DFT results

| crystal | system | theory | remark | result |
|---|---|---|---|---|
| unsupported (100) nanosheet of 7 cation layers taken from cubic rock-salt MgO (Fm-3m) | 3x3 cell, bare film, Zn-doped at 1 Mg sites, cell area 79 Å², dopants at the surface cation sites | LDA on r2SCAN+rVV10 geometries | not checked against measurements | solution energy (taking up wurtzite ZnO and giving off rock-salt MgO) -0.020 eV per Zn; Δ(E$_{vac}$,near − E$_{vac}$,far) on doping (faces near to and far from the dopants) 0.08 eV |
| a free-standing (001) film of 6 cation layers cut from monoclinic (P21/c) ZrO2 | 2×1 cell, bare, doped with 1 Zn for Zr and 1 O vacancy per 54 Å² cell, dopants in the outermost cation layer | r2SCAN on r2SCAN+rVV10 geometries | not checked against measurements | solution energy, taking up wurtzite ZnO and giving off monoclinic ZrO$_{2}$ -0.103 eV per Zn; Δ(E$_{vac}$,near − E$_{vac}$,far) on doping (faces near to and far from the dopants) -0.57 eV |